First-principles data

ωB97X-D3(BJ) predicts that the gas-phase protolysis Ni(Me-amd)2 + HCOOH → Ni(Me-amd)(HCOO) + HMe-amd (HMe-amd: N,N'-dimethylacetamidine, Me-amd: N,N'-dimethylacetamidinate) (remark: spin-contaminated) has a r_Ni–O (new bond in product 1) of 1.97 angstrom, a MBO of the newly formed Ni–O bond in product 1 of 1.05 and a q_Hirshfeld(Ni) in product 1 of 0.28 e.

ωB97X-V predicts that the transition state of the gas-phase protolysis Ni(acac)2 + HI → Ni(acac)I + Hacac (triplet path; Hacac: acetylacetone (enol), acac: acetylacetonate) has a bond-breaking Ni···O distance of 1.96 angstrom, a Mayer bond index of the breaking Ni···O bond of 0.85, a bond-breaking H···I distance of 1.87 angstrom, a Mayer bond index of the breaking H···I bond of 0.66, an interatomic distance R(Ni-I) of the incipient bond of 3.84 angstrom and a Mayer bond order between the bond-forming Ni and I atoms of 0.06.